{"compound": "tetragonal ScCaSb2", "space_group": "I4/mmm", "method": "HSE", "computed energy gap [eV]": 0.0}
{"compound": "Sr3Pd7Cu2", "space_group": "R-3m", "system": "at 2.5 GPa", "method": "r²SCAN", "mean atomic volume [Å³ per atom]": 18}
{"compound": "FrK2Ag3Sb2", "space_group": "R-3m", "system": "on the lattice of FrRb2Ag3Sb2", "method": "DD-PBE0", "computed energy gap [eV]": 1.7}
{"compound": "Co3Ni2", "space_group": "P4/mmm", "system": "+2.25% biaxial strain in the (110) plane", "method": "GGA-PBEsol", "mean atomic volume [Å³ per atom]": 11}
{"compound": "bcc Sb", "system": "at 2 GPa", "method": "MN15-L", "computed energy gap [eV]": 0.0, "observed": "Sb (amorphous) at ambient pressure: band gap 0.1 eV"}
{"compound": "YRu", "space_group": "Pm-3m", "system": "-2.25% uniaxial strain along [111]", "method": "HSE", "mean atomic volume [Å³ per atom]": 19}
{"compound": "rhombohedral SnSrS2", "space_group": "R-3m", "method": "PET-OMAD-S (machine-learned potential)", "Hill shear modulus [GPa]": 29.88, "Young's modulus (Voigt–Reuss–Hill average) [GPa]": 75.84, "E − E(Amm2) [meV atom⁻¹]": 40.51, "Voigt-Reuss-Hill Poisson ratio ν_VRH": 0.269, "longitudinal acoustic velocity (polycrystalline average) [km/s]": 4.638, "transverse wave speed c_T in a polycrystalline solid [km/s]": 2.607}
{"compound": "monoclinic Hg3AsI3", "space_group": "Pm", "method": "GGA-PBEsol", "elastic-constant Debye temperature T_D [K]": 83.77}
{"compound": "hexagonal GaW3C2", "space_group": "P63/mmc", "method": "HISS", "mean atomic volume [Å³ per atom]": 12}
{"compound": "rhombohedral Cu3Rh2Mo3", "space_group": "R32", "method": "optB88-vdW", "computed energy gap [eV]": 0.0}
{"compound": "orthorhombic PdSiSe", "space_group": "Pca21", "method": "r²SCAN", "E_form [eV atom⁻¹]": -0.5}
{"compound": "Zr2GaB", "space_group": "R-3m", "system": "+0.5% biaxial strain in the (11-20) plane", "method": "HSE", "mean atomic volume [Å³ per atom]": 18}